Simulation summary

HISS predicts that a Si dangling bond (backed by two Si and one Ge, a centre of the Pb family) with P in place of the Si near the interface of SiO₂ on pseudomorphic Si₀.₅Ge₀.₅(001) with the in-plane lattice constant of Si (0.9 Å into the Si0.5Ge0.5 from interface 1) (remark: one site in one model; not checked against measurements) has a passivation reaction energy (negative if exothermic) exchanging atoms with black P and Si (Fermi level at mid-gap of Si0.5Ge0.5) of -1.60 eV.

HSE06 predicts that a Si dangling bond (backed by two O and one Si) with P in place of the Si near the interface of SiO2 on Si(111) (1.4 Å into the amorphous SiO2 from interface 1) (remark: one site in one model; not checked against measurements) has a passivation reaction energy (negative if exothermic) exchanging atoms with black P and Si (Fermi level at mid-gap of Si) of 0.60 eV.